When a Zr-for-Al substitution (ZrAl) in α-aluminium oxide [R-3c] is calculated with HSE06 hybrid DFT, the (0/+) charge transition level above the VBM is 6.14 eV, the (0/+) charge transition level below the CBM is 1.97 eV, the (-/0) charge transition level above the VBM is 7.37 eV and the (-/0) charge transition level below the CBM is 0.73 eV.